compound	space group	case	method	calculated largest energy gap near the Fermi level [eV]	calculated occupied-unoccupied gap [eV]
trigermanium tetranitride	I4̄3d	neutral fluorine interstitial, 28 atoms/cell	PBE+D3(BJ)	1.696	0.000